{"compound": "Bi1 O3 Y1", "space_group": "R3c", "method": "r²SCAN", "remark": "signs depend on the cell's orientation", "linear EO (Pockels) coefficient r33 [pm/V]": -12.7, "linear EO (Pockels) coefficient r13 [pm/V]": -11.7, "linear EO (Pockels) coefficient r51 [pm/V]": -10.8, "linear EO (Pockels) coefficient r22 [pm/V]": -6.20}
{"compound": "MgZnS2", "space_group": "I-42d", "method": "r²SCAN", "remark": "signs depend on the cell's orientation", "linear EO (Pockels) coefficient r41 [pm/V]": -0.91, "linear EO (Pockels) coefficient r63 [pm/V]": -0.85}
{"compound": "beta-NaAlO2", "method": "r²SCAN", "remark": "signs depend on the cell's orientation", "linear EO (Pockels) coefficient r33 [pm/V]": 1.35, "linear EO (Pockels) coefficient r23 [pm/V]": -0.86, "linear EO (Pockels) coefficient r51 [pm/V]": -0.63, "linear EO (Pockels) coefficient r42 [pm/V]": -0.60, "linear EO (Pockels) coefficient r13 [pm/V]": -0.59}
{"compound": "Cl3 La4 N1 S3", "space_group": "P6_3mc", "method": "r²SCAN", "remark": "signs depend on the cell's orientation", "linear EO (Pockels) coefficient r33 [pm/V]": -4.26, "linear EO (Pockels) coefficient r13 [pm/V]": 0.86, "linear EO (Pockels) coefficient r51 [pm/V]": 0.33}
{"compound": "BaTeS2", "space_group": "Imm2", "method": "r²SCAN and r²SCAN+rVV10", "remark": "signs depend on the cell's orientation", "linear EO (Pockels) coefficient r51 [pm/V]": 4.30, "linear EO (Pockels) coefficient r33 [pm/V]": 2.28, "linear EO (Pockels) coefficient r42 [pm/V]": 1.97, "linear EO (Pockels) coefficient r13 [pm/V]": 1.49, "linear EO (Pockels) coefficient r23 [pm/V]": 0.61}
{"compound": "Al1 Ga1 Mg1 Se2 Te2", "space_group": "C2", "method": "r²SCAN and r²SCAN+rVV10", "remark": "signs depend on the cell's orientation", "linear EO (Pockels) coefficient r43 [pm/V]": 3.66, "linear EO (Pockels) coefficient r61 [pm/V]": -3.46, "linear EO (Pockels) coefficient r12 [pm/V]": -3.36, "linear EO (Pockels) coefficient r32 [pm/V]": 2.89, "linear EO (Pockels) coefficient r22 [pm/V]": -0.54, "linear EO (Pockels) coefficient r52 [pm/V]": -0.38}
{"compound": "Mg3Al14O24", "space_group": "Cm", "method": "r²SCAN", "remark": "signs depend on the cell's orientation", "linear EO (Pockels) coefficient r62 [pm/V]": 0.04, "linear EO (Pockels) coefficient r23 [pm/V]": -0.03, "linear EO (Pockels) coefficient r21 [pm/V]": 0.02, "linear EO (Pockels) coefficient r51 [pm/V]": 0.00}
{"compound": "wurtzite ZnO", "method": "r²SCAN", "remark": "signs depend on the cell's orientation", "linear EO (Pockels) coefficient r33 [pm/V]": 4.06, "linear EO (Pockels) coefficient r13 [pm/V]": -2.20, "linear EO (Pockels) coefficient r51 [pm/V]": -1.83}
{"compound": "F4 Mg1 Sr1", "space_group": "Cmc2_1", "method": "r²SCAN", "remark": "signs depend on the cell's orientation", "linear EO (Pockels) coefficient r42 [pm/V]": 1.91, "linear EO (Pockels) coefficient r13 [pm/V]": -0.53, "linear EO (Pockels) coefficient r33 [pm/V]": -0.49, "linear EO (Pockels) coefficient r51 [pm/V]": 0.20, "linear EO (Pockels) coefficient r23 [pm/V]": 0.17}
{"compound": "Fe2Se3S", "space_group": "Pm", "method": "r²SCAN", "remark": "signs depend on the cell's orientation", "linear EO (Pockels) coefficient r33 [pm/V]": -0.27, "linear EO (Pockels) coefficient r51 [pm/V]": -0.17, "linear EO (Pockels) coefficient r53 [pm/V]": 0.15, "linear EO (Pockels) coefficient r42 [pm/V]": -0.10}
{"compound": "ZnAl2Te4", "space_group": "P-42m", "method": "r²SCAN and r²SCAN+rVV10", "remark": "signs depend on the cell's orientation", "linear EO (Pockels) coefficient r63 [pm/V]": -3.14, "linear EO (Pockels) coefficient r41 [pm/V]": -2.73}
{"compound": "B2 Ba1 Se6 Si1", "space_group": "P1", "method": "r²SCAN", "remark": "signs depend on the cell's orientation", "linear EO (Pockels) coefficient r63 [pm/V]": -0.25, "linear EO (Pockels) coefficient r41 [pm/V]": -0.23, "linear EO (Pockels) coefficient r43 [pm/V]": -0.21, "linear EO (Pockels) coefficient r32 [pm/V]": -0.18, "linear EO (Pockels) coefficient r52 [pm/V]": -0.18, "linear EO (Pockels) coefficient r23 [pm/V]": 0.12}
{"compound": "B2 Ba1 S4", "space_group": "Cc", "method": "r²SCAN", "remark": "signs depend on the cell's orientation", "linear EO (Pockels) coefficient r33 [pm/V]": -1.52, "linear EO (Pockels) coefficient r31 [pm/V]": -1.05, "linear EO (Pockels) coefficient r23 [pm/V]": 0.62, "linear EO (Pockels) coefficient r42 [pm/V]": 0.19}
{"compound": "MoO2Cl2·H2O", "space_group": "Pmn2_1", "method": "r²SCAN and r²SCAN+rVV10", "remark": "signs depend on the cell's orientation", "linear EO (Pockels) coefficient r42 [pm/V]": 1.38, "linear EO (Pockels) coefficient r33 [pm/V]": 1.27, "linear EO (Pockels) coefficient r51 [pm/V]": 0.80, "linear EO (Pockels) coefficient r13 [pm/V]": 0.74, "linear EO (Pockels) coefficient r23 [pm/V]": -0.46}
{"compound": "ekanite (Ca2ThSi8O20)", "method": "r²SCAN", "remark": "signs depend on the cell's orientation", "linear EO (Pockels) coefficient r41 [pm/V]": 0.25}
{"compound": "alpha-Na2S2", "method": "r²SCAN", "remark": "signs depend on the cell's orientation", "linear EO (Pockels) coefficient r11 [pm/V]": 0.14}
{"compound": "BeSiP2", "space_group": "I-42d", "method": "r²SCAN", "remark": "signs depend on the cell's orientation", "linear EO (Pockels) coefficient r63 [pm/V]": -0.84, "linear EO (Pockels) coefficient r41 [pm/V]": -0.79}
{"compound": "Ba1 H6 Ir1 Na1", "space_group": "F-43m", "method": "r²SCAN", "remark": "signs depend on the cell's orientation", "linear EO (Pockels) coefficient r41 [pm/V]": 3.52}
{"compound": "AgGaTeSe", "space_group": "I212121", "method": "r²SCAN and r²SCAN+rVV10", "remark": "signs depend on the cell's orientation", "linear EO (Pockels) coefficient r41 [pm/V]": -5.09, "linear EO (Pockels) coefficient r52 [pm/V]": -4.93, "linear EO (Pockels) coefficient r63 [pm/V]": -4.41}
{"compound": "In1 N3 O9", "space_group": "Cc", "method": "r²SCAN", "remark": "signs depend on the cell's orientation", "linear EO (Pockels) coefficient r53 [pm/V]": 0.55, "linear EO (Pockels) coefficient r51 [pm/V]": -0.27, "linear EO (Pockels) coefficient r13 [pm/V]": -0.17, "linear EO (Pockels) coefficient r31 [pm/V]": 0.15}
{"compound": "O6 Sb2 Ti1 Zn1", "space_group": "P1", "method": "r²SCAN", "remark": "signs depend on the cell's orientation", "linear EO (Pockels) coefficient r11 [pm/V]": 12.3, "linear EO (Pockels) coefficient r51 [pm/V]": 11.9, "linear EO (Pockels) coefficient r21 [pm/V]": -11.1, "linear EO (Pockels) coefficient r22 [pm/V]": -7.84, "linear EO (Pockels) coefficient r61 [pm/V]": -5.47, "linear EO (Pockels) coefficient r13 [pm/V]": 4.32}
{"compound": "YCuSe2", "space_group": "P3m1", "method": "r²SCAN", "remark": "signs depend on the cell's orientation", "linear EO (Pockels) coefficient r33 [pm/V]": 2.68, "linear EO (Pockels) coefficient r22 [pm/V]": -2.21, "linear EO (Pockels) coefficient r51 [pm/V]": 1.06, "linear EO (Pockels) coefficient r13 [pm/V]": 0.49}
{"compound": "Ba2 Ge1 S5", "space_group": "Cm", "method": "r²SCAN and r²SCAN+rVV10", "remark": "signs depend on the cell's orientation", "linear EO (Pockels) coefficient r33 [pm/V]": 7.82, "linear EO (Pockels) coefficient r62 [pm/V]": 4.17, "linear EO (Pockels) coefficient r21 [pm/V]": 3.23, "linear EO (Pockels) coefficient r11 [pm/V]": 2.50, "linear EO (Pockels) coefficient r13 [pm/V]": -1.43, "linear EO (Pockels) coefficient r23 [pm/V]": -0.93}
{"compound": "Ge1 Pt1 S1", "space_group": "Pca2_1", "method": "r²SCAN", "remark": "signs depend on the cell's orientation", "linear EO (Pockels) coefficient r33 [pm/V]": 0.55, "linear EO (Pockels) coefficient r51 [pm/V]": -0.38, "linear EO (Pockels) coefficient r42 [pm/V]": -0.36, "linear EO (Pockels) coefficient r13 [pm/V]": -0.16, "linear EO (Pockels) coefficient r23 [pm/V]": 0.03}
{"compound": "type-VIII clathrate Si", "method": "r²SCAN", "remark": "signs depend on the cell's orientation", "linear EO (Pockels) coefficient r41 [pm/V]": 0.66}
{"compound": "Na4 Se4 Sn1", "space_group": "P-42_1c", "method": "r²SCAN and r²SCAN+rVV10", "remark": "signs depend on the cell's orientation", "linear EO (Pockels) coefficient r41 [pm/V]": -2.49, "linear EO (Pockels) coefficient r63 [pm/V]": -1.96}
{"compound": "Br1 O3 Rb1", "space_group": "R3m", "method": "r²SCAN", "remark": "signs depend on the cell's orientation", "linear EO (Pockels) coefficient r33 [pm/V]": -2.65, "linear EO (Pockels) coefficient r51 [pm/V]": -0.85, "linear EO (Pockels) coefficient r13 [pm/V]": -0.53, "linear EO (Pockels) coefficient r22 [pm/V]": 0.30}
{"compound": "O14 Tl3 V5", "space_group": "P31m", "method": "r²SCAN", "remark": "signs depend on the cell's orientation", "linear EO (Pockels) coefficient r51 [pm/V]": 10.9, "linear EO (Pockels) coefficient r13 [pm/V]": 4.03, "linear EO (Pockels) coefficient r33 [pm/V]": -3.82, "linear EO (Pockels) coefficient r11 [pm/V]": 1.46}
{"compound": "F1 O2 Sb1", "space_group": "Cc", "method": "r²SCAN", "remark": "signs depend on the cell's orientation", "linear EO (Pockels) coefficient r31 [pm/V]": -1.94, "linear EO (Pockels) coefficient r11 [pm/V]": -1.90, "linear EO (Pockels) coefficient r33 [pm/V]": -1.73, "linear EO (Pockels) coefficient r53 [pm/V]": -0.98, "linear EO (Pockels) coefficient r21 [pm/V]": -0.92, "linear EO (Pockels) coefficient r62 [pm/V]": 0.52}
{"compound": "F6 Ge1 Li2", "space_group": "P321", "method": "r²SCAN", "remark": "signs depend on the cell's orientation", "linear EO (Pockels) coefficient r11 [pm/V]": 0.10, "linear EO (Pockels) coefficient r41 [pm/V]": -0.08}
{"compound": "B2 O6 Rb1 Sb1", "space_group": "Cc", "method": "r²SCAN", "remark": "signs depend on the cell's orientation", "linear EO (Pockels) coefficient r62 [pm/V]": 0.22, "linear EO (Pockels) coefficient r33 [pm/V]": -0.13, "linear EO (Pockels) coefficient r21 [pm/V]": -0.13, "linear EO (Pockels) coefficient r53 [pm/V]": -0.05}
{"compound": "Na5Nd4Ge4O16F", "space_group": "I-4", "method": "r²SCAN", "remark": "signs depend on the cell's orientation", "linear EO (Pockels) coefficient r63 [pm/V]": 0.63, "linear EO (Pockels) coefficient r41 [pm/V]": 0.26, "linear EO (Pockels) coefficient r13 [pm/V]": -0.25, "linear EO (Pockels) coefficient r51 [pm/V]": 0.23}